Computed values

- Ir (Fm-3m), Ru on Ir's site at the coherent twin boundary on (111): r²SCAN (remark: this method missed its lab check) Δγ per 1% of sites (dilute random solution estimate) -3.0 mJ/m²
- hexagonal ruthenium (P6<sub>3</sub>/mmc), Ge replacing Ru at the I<sub>1</sub> fault, (0001) plane,: r²SCAN (remark: this method missed its lab check; the reference site may not be converged) Δγ per 1% of sites (dilute random solution estimate) -16.8 mJ/m²